First-principles data

[r2SCAN] Fe2N in P-1: average Bader volume per Fe atom = 10.5 Å3, average Bader volume per N atom = 9.6 Å3
[r2SCAN] GaSn2 in C2/m, No. 12: average Bader volume per Ga atom = 20.4 Å3, average Bader volume per Sn atom = 26.9 Å3
[r2SCAN] BaCu3Zn2 in Cmcm, No. 63: average Bader volume per Ba atom = 26.4 Å3, average Bader volume per Cu atom = 17.2 Å3, average Bader volume per Zn atom = 15.6 Å3
[r2SCAN] Ca2NiZn3Ge4 in P-4m2, No. 115: average Bader volume per Ca atom = 14.1 Å3, average Bader volume per Ni atom = 16.0 Å3, average Bader volume per Zn atom = 16.4 Å3, average Bader volume per Ge atom = 22.4 Å3